{"compound": "H_i in low-density a-InGaZnO4 (ρ = 5.24 g/cm³)", "system": "realization no. 4 of the 168-atom cell", "method": "r2SCAN + transition-state theory", "remark": "a learned potential made the glass; the activation energy is too high, to judge by measurements", "log10 of the defect diffusion coefficient in cm²/s for charge state +1 at 100 °C": -18.2, "log10 of the defect diffusion coefficient in cm²/s for charge state +1 at 200 °C": -14.9, "log10 of the defect diffusion coefficient in cm²/s for charge state +1 at 300 °C": -12.7, "log10 of the defect diffusion coefficient in cm²/s for charge state +1 at 400 °C": -11.2}